At the ωB97M-V//r²SCAN+rVV10 level, F2 on β-Si3N4(0001) with surface coverages of 6.0 OH/nm² and 6.0 NH/nm² (coverage 0.67 × 10¹⁴ cm⁻², molecular state) (remark: not checked against measurements; the surface is metastable, as it has a lower form; at best metastable, as a reacted form is lower in r2SCAN+rVV10) shows a binding energy to the surface (negative if bound) of -0.09 eV.